Computed values

melt-quenched amorphous InGaZnO4 (quench rate 3 K/ps), O atom (neighbours Ga at 1.90 Å (which has 4 O), Ga at 2.03 Å (5 O), In at 2.11 Å (4 O)), undefected host, quenched structure no. 1, broadening width 1 eV, energies corrected to reproduce the experimental peak in ZnO by r²SCAN with a full core hole (remark: such values missed their lab check; a learned potential made the glass) -> O K-edge absorption onset at a cross section of 0.25 Mb 531.96 eV, O K-edge XAS intensity-weighted average energy (IWAE, 528–548 eV) 538.33 eV, energy position of peak 1 of 2 in the O K-edge X-ray absorption near-edge structure 534.7 eV, E_peak (O K-edge XAS, 2nd of 2 peaks) 537.4 eV